{"compound": "HfAg", "system": "thin film exposing the (001) face, about 13 Å thick, with Ti for the outermost Hf", "method": "v2-sregTM", "mean density of states in a window of roughly ±0.2 eV centred on EF [states/eV per atom]": 0.598, "degree of spin polarisation around EF [%]": 22.01, "highest spin magnetic moment among all atomic sites [Bohr magnetons]": 1.082}